Computed values

We ran r2SCAN on an O atom (bonded to 1 In, 1 Ga and 1 Zn; 2.83 Å from the defect) at an O vacancy holding one H (charge -1; as H on metal; the missing O was bonded to 1 In, 1 Ga and 1 Zn; nearest metals Zn at 1.5 Å, Ga at 1.8 Å, In at 2.0 Å, Ga at 2.7 Å and Zn at 3.5 Å) in amorphous 2:1:1 indium-gallium-zinc oxide (remark: not checked against measurements; a learned potential made the glass; the structure isn't a minimum in HSE06; it may ionize in a larger cell; metals trap two of the electrons, and in HSE06 such forms are almost never as stable as charge +1; without the cell's charged background, about 0.2 eV higher per unit of positive charge; with the core hole its sign may differ) and found that its initial-state chemical shift of the O 1s binding energy from its mean in the defect-free film is -0.16 eV and its initial-state O 1s core-level shift (CLS) from the same atom's binding energy in the pristine structure is 0.06 eV.
When the band of the Si-O stretch of OH bonded to Si (mixed with the bend of OH bonded to Si; motion of the slab's own bonds; 6 modes per cell) at the reacting site after the step Hf-O-H* + TiCl4 → Hf-O-TiCl3* + HCl (earlier: HfCl4 binds at O-H and loses Cl as HCl, then H2O replaces the grafted group's Cl with OH, releasing HCl (three times)) on (101) surface of α-cristobalite SiO₂ with 4.9 Q³ silanols/nm² (1.6 nm² supercell) is calculated with r2SCAN+rVV10 (remark: such values missed their lab check in r2SCAN+rVV10; the product may have lower forms), the harmonic band position averaged over modes with intensities as weights is 945 1/cm and the harmonic wavenumber with deuterium substituted for hydrogen is 921 1/cm.
We ran PBE0-D3(BJ)/SMD//B3LYP-D4 on aqueous-phase Si–Si bond scission by water (aided by H₃PO₄) in the Si(SiH₃)₂F-SiH₃ cluster model of Si (associative attack at 1 molar etchant, with 3 more water molecules included explicitly) (remark: this method missed its lab check) and found that its Gibbs energy of activation at 25 °C taken as the largest increase from the reactants or any preceding minimum is 111.7 kJ mol⁻¹ and its common logarithm of the transition-state theory (TST) rate per bond per second in 1 molar etchant at 25 °C is -6.8.
We ran r2SCAN on an O atom (bonded to 1 Ga and 3 Zn at 1.92 to 2.09 Å) in amorphous Ga-Zn-O with Ga:Zn = 1:1 (quenched structure 5, no defects) (remark: such values missed their lab check; a learned potential made the glass) and found that its ¹⁷O quadrupolar coupling constant C_Q is -2.50 MHz and its EFG tensor asymmetry is 0.45.
When a freestanding 0.4 nm (11-20) film of trigonal Al₃Ni₂ in P-3m1 (2 atomic layers thick, [0001] transport direction, T = 300 K) is calculated with r2SCAN (remark: not checked against measurements), the ballistic conductance per unit width G/W is 5.26 G₀/nm, the G_ballistic/A is 1.02 ×10¹⁵ S/m², the Sharvin conductance per unit area relative to the bulk value is 2.38 and the conductivity relative to bulk at the same constant relaxation time is 1.72.
When As on N's site next to Mg on Ga's site in wurtzite GaN in P63mc (charge 0, spin 1/2, about C3v symmetry, nucleus: Ga with 3 N at 1.92 to 1.94 Å and 1 As at 2.29 Å, 2.29 Å from the atom with the most spin, mean of 3 alike) is calculated with PBEsol on HSE06 geometries (remark: the isotropic part lacks core polarization), the gallium-69 contact hyperfine constant is -23.5 MHz and the axial hyperfine coupling constant b of ⁶⁹Ga (with A∥ = a + 2b) is 4.33 MHz.
When a Ga atom (neighbours O at 1.82, 1.83 and 1.86 Å; nearest metal Zn at 2.98 Å; 1.74 Å from the defect) with the most spin in its sphere at an O vacancy (charge +1; the missing O was bonded to 3 Ga and 1 Zn; nearest metals Ga at 1.7 Å, Ga at 1.9 Å, Ga at 2.3 Å, Zn at 2.4 Å and Ga at 3.1 Å) in amorphous Ga-Zn-O with Ga:Zn = 1:2 is calculated with r2SCAN (remark: a learned potential made the glass; this form is never the stable one in HSE06), the s-projected atomic spin population (PAW sphere) is 0.042 electrons, the p-projected spin density integrated over the atomic PAW sphere is 0.077 electrons and the atomic d spin population ρ_d within the PAW radius is 0.013 electrons.
When substitutional arsenic on the gallium site in beta-Ga₂O₃ in C2/m (Ga site type: 6 × O at mean 2.00 Å, spin polarization 1 μB at q = +1 and 0 μB at q = 0, metastable minimum used for q = +1) is calculated with HISS (remark: one charge is never the lowest (negative U); such values missed their lab check), the vertical transition energy for radiative electron capture, initial charge state +1 is 0.70 eV and the vertical photoionisation energy for electron release from charge state 0 is 3.67 eV.
When an ordered monolayer of the phosphonic acid C12H27O3P (R-PO(OH)2 → RPO3* + H2, R = dodecyl) on Ir(111) (clean surface) (surface density 5.24 molecules per nm², 1 in each cell) is calculated with BEEF-vdW on rev-vdW-DF2 geometries (remark: not checked against measurements; a thicker slab probably binds a little more strongly), the SAM formation energy per molecule vs the unfunctionalized surface and gas-phase precursor (negative if exothermic) is -0.85 eV.
When a defect pair of a tin substitutional and a vacancy in 3C-Ag (in the lowest-lying minimum on its diffusion path) is calculated with PBEsol (remark: a rival form or path lies close; this method missed its lab check), the relaxation volume is -0.3 Å^3.
We ran r2SCAN+rVV10 on H-covered cubic TaN(100) at a coverage of 20.8 H atoms/nm², starting from the clean surface (surface unit cell of 0.77 nm²) (remark: a rebuilt layer, which a real surface needn't reach; r2SCAN+rVV10's magnetism here may be an artefact; the slab may be too thin; the starting surface has a lower form) and found that its vacuum level relative to the Fermi level is 4.33 eV and its modification-induced work function change, ΔΦ is 1.21 eV.
When a loss peak (mostly the O-H stretch of hydrogen-bonded OH bonded to two Zn) in the infrared difference spectrum (after less before, reacting groups only, field normal to the surface, 20 cm-1 line width) of the step O-H* + O-WF5* → (O)2WF4* + HF (earlier: WF6 binds at O-H and loses F as HF) on a-InGaZnO₄ with 6.9 surface OH sites per nm² (1.2 nm² supercell) is calculated with r2SCAN+rVV10 (remark: such values missed their lab check in r2SCAN+rVV10; one small patch, and a learned potential made the glass; the product may have lower forms), the harmonic vibrational frequency is 3700 1/cm.
When the band of the bend of OH bonded to two Al (the 3rd highest in wavenumber of 3 such; one mode per cell) at the reacting site before the step O-H* + Si(nPr)Cl3 → O-Si(nPr)Cl2* + HCl on surface-hydroxylated α-Al₂O₃(0001) with bridge-bonded OH at an areal density of 15.3 nm⁻² (1.4 nm² supercell) is calculated with PBEsol (remark: such values missed their lab check in r2SCAN+rVV10; less sure, as it couples to atoms that were held), the harmonic vibrational frequency is 736 1/cm.
When an N atom (bonded to 2 C and W, and to Hf of the surface; one of 2 alike) of intact adsorbed W(NtBu)2(NMe2)2 on hydroxylated monoclinic HfO₂ (-111) facet with 2.3 terminal OH and 2.3 μ-OH groups per nm² (at a coverage of 0.57/nm²) is calculated with r2SCAN+rVV10 (remark: at best metastable, as a reacted form is lower), the shortest N–C bond length is 1.47 Å, the N-C bond length (max) is 1.48 Å, the internuclear distance of the nitrogen-tungsten bond is 2.15 Å, the adsorbate–surface N–Hf bond length is 2.41 Å and the z − z(top heavy atom of the adsorbate-free surface) is 0.7 Å.
When Bi on As's site in luzonite Ga3AlAs4 in P-43m (an ordered alloy, with the pure elements as reservoirs) is calculated with r2SCAN with HSE06 band edges (remark: not checked against measurements), the formation energy ΔE_f with the Fermi level at the center of the bandgap is 1.44 eV and the stable charge state q at midgap E_F is 0.00 e.
We ran ωB97M-V on a saddle from the learned potential OrbMol-v2 on the homogeneous gas reaction Si(OCH₃)₄ + F → Si(OCH₂)(OCH₃)₃ + HF (abstraction by F) (remark: not checked against measurements; DFT didn't confirm this saddle) and found that its relative electronic energy of the doublet TS (separated reactants = 0) is -5.4 kJ mol⁻¹.
We ran r2SCAN on heavily doped AlP (F-43m) with 3.12% substitution of Al by Mg ([Mg] = 7.6×10²⁰ cm⁻³) (periodic dopants in the neutral charge state, lattice vectors of the r2SCAN-relaxed undoped host, spin-orbit effects omitted) (remark: not checked against measurements) and found that its Fermi level position below the valence band maximum of the undoped host at the same hole concentration with a jellium background is 0.129 eV.
We ran HSE06 on r2SCAN geometries on an O atom (bonded to 1 Ga and 2 Zn; 4.00 Å from the defect) at interstitial H (charge +1; as a hydroxyl; nearest metals Zn at 2.4 Å, Zn at 2.4 Å, Zn at 2.5 Å, Ga at 2.6 Å and Zn at 2.6 Å) in amorphous 1:3:6 indium-gallium-zinc oxide (remark: such values missed their lab check; a learned potential made the glass) and found that its ¹⁷O quadrupolar coupling constant C_Q is 3.41 MHz.
We ran LC-ωPBE-D3(BJ)/SMD//B3LYP-D4 with no outer waters on the aqueous equilibrium [VO(H2O)5]²⁺ + NH2OH ⇌ [VO(NH2OH)(H2O)4]²⁺ + H2O (ligand, in any protonation state: hydroxylamine) (remark: the same calculation in ωB97M-V/SMD missed its lab check; the method's mean absolute error on like measurements is 10.4 log units) and found that its log10 of the complex formation constant at 25 °C is 6.0.
When the Langmuir–Hinshelwood step acac(a) + HCOOH(a) → Hacac(a) + HCOO(a) over Rh(100) (Hacac: acetylacetone (enol), acac: acetylacetonate) is calculated with harmonic transition-state theory on rev-vdW-DF2 (remark: this method missed its lab check on barriers), the lg(k_rev/s⁻¹) at 300 °C, site-normalised, unit coverages is 8.3.
When layered hexagonal (held flat) Al0.75Sc0.25N with Hf on 4.17% of the cation sites and C on 4.17% of the anion sites (stress-free, one quasi-random Al34Sc12Hf2C2N46 cell) is calculated with PBEsol (remark: not checked against measurements), the relative energy (wurtzite phase = 0) is 67.1 meV per formula unit.
We ran RPBE on Co substituting for Si at the (101) twin boundary in C54 TiSi2 (one solute atom per 0.80 nm², with a the shortest axis and c the longest) (remark: not checked against measurements) and found that its lowest segregation energy, referenced to a substitutional site in bulk TiSi₂ (negative values favour segregation) is -0.93 eV.
When Sn(NMe2)4 adsorbed on Ge(100)-(2×1), with one H on each dimer atom (coverage 0.78 × 10¹⁴ cm⁻², molecular state) is calculated with ωB97M-V//r2SCAN+rVV10 (remark: not checked against measurements; at best metastable, as a reacted form is lower in r2SCAN+rVV10), the energy of adsorption, negative when adsorption is favorable is -0.85 eV.
We ran RPBE at r2SCAN's lattice on a defect pair of substitutional aluminum on the zinc site and substitutional lithium on the zinc site in B4 OZn (charge 0, Cs symmetry, local vibrational mode: the highest of 10, mainly a stretch of O-Al) (remark: its lab check passed, but had no case like this) and found that its harmonic frequency is 735 1/cm.
We ran r2SCAN on r2SCAN+rVV10 geometries on a surface Si atom (bonded to 3 N, and to Cl of the adsorbate; 0.2 Å below the adsorbate-free surface's top heavy atom) beside reacted SiHCl3 (split into Cl2HSi (on N and Si) and Cl (on Si)) on adsorbate-free β-Si₃N₄(0001) (at a coverage of 0.67/nm²) (remark: the surface is metastable, as it has a lower form; other products may be lower) and found that its ground-state Bader charge of Si is 3.04 e and its q_Bader(Si) with the core hole (hole charge included) is 2.85 e.
We ran rev-vdW-DF2 on r2SCAN+rVV10 geometries on the reaction P-O + HBr → P-Br + H-O of one molecule with one P-O bond in Si₃₂P₄O₇₄ model of phosphosilicate glass with one phosphorus atom per eight silicon atoms (mean value for 3 representative bonds) (remark: the same calculation in r2SCAN+rVV10 missed its lab check on reaction energies; the glass is a bond-switching model) and found that its energy of reaction from the separated gas molecule and glass, negative when energetically favored is 0.90 eV.
When gaseous Co(MeCp)(chd) (name: (1,3-cyclohexadiene)(methylcyclopentadienyl)cobalt) is calculated with ωB97M-V//ωB97X-D3(BJ), the contribution of cobalt 3d atomic orbitals to the molecular orbital holding the excess electron in the relaxed anion is 62 %, the contribution of carbon 2p atomic orbitals to the molecular orbital holding the excess electron in the relaxed anion is 34 % and the RMS radius of the excess-electron orbital in the relaxed anion is 1.7 Å.
We ran HSE06 on r2SCAN geometries on an In atom (bonded to 5 O at 2.04 to 2.30 Å) in amorphous In-Ga-O with In:Ga = 3:1 (quenched structure 8, no defects) (remark: such values missed their lab check, which had only other elements; a learned potential made the glass) and found that its ¹¹⁵In C_Q is -338 MHz.
When the aqueous conversion of [Mn(C2H6O7P2)(H2O)4]⁺ (octahedral, quintet, ligand bound by 2 phosphoryl O, protonated at alcohol O and phosphoryl O ×2) to [Mn(C2H7O7P2)(OH)(H2O)3]⁺ (octahedral, quintet, ligand bound by 2 phosphoryl O, protonated at alcohol O and phosphoryl O ×3) (balanced by liquid water; ligand, in any protonation state: 1-hydroxyethane-1,1-diphosphonate) is calculated with PBE0-D3(BJ)/SMD//B3LYP-D4 with no outer waters (remark: not checked against measurements), the standard Gibbs energy change at 25 °C is 5.6 kJ mol⁻¹.
When Al diffusion along the coincidence interface of Cu(111) with Al-terminated α-Al2O3(0001) (near-coincidence 13:4 cell, rotated through 13.9°, Al₂O₃ layer under -4.2% and -4.2% in-plane strain) is calculated with PBEsol (remark: the same calculation in r2SCAN missed its lab check; an idealized interface; the cell's two interfaces act on each other across the thin layer), the E_seg relative to the most stable bulk Cu site (negative = bound) is -2.07 eV.
When Li/Ti co-doped zinc-blende AlN (2.08% Li and 4.17% Ti, as fractions of cation sites) (fully relaxed, single Al₄₅Ti₂LiN₄₈ SQS) is calculated with HSE06 on r2SCAN+rVV10 geometries (remark: this method missed its lab check), the calculated bandgap (counting any defect levels) is 2.7 eV.
We ran ωB97M-V//ωB97X-D3(BJ) on the gas-phase protolysis Cu(iPr-amd) + (CH3)2NNH2 → Cu(CH3N(CH3)NH) + HiPr-amd (HiPr-amd: N,N'-diisopropylacetamidine, iPr-amd: N,N'-diisopropylacetamidinate) (remark: this method missed its lab check on transition metals' reaction enthalpies) and found that its heat of reaction ΔH at 298 K is 51.6 kJ mol⁻¹, its free enthalpy of reaction Δ_rG at 100 °C and 1 bar is 47.5 kJ mol⁻¹, its free enthalpy of reaction Δ_rG at 200 °C and 1 bar is 46.1 kJ mol⁻¹, its free enthalpy of reaction Δ_rG at 300 °C and 1 bar is 44.7 kJ mol⁻¹ and its free enthalpy of reaction Δ_rG at 400 °C and 1 bar is 43.3 kJ mol⁻¹.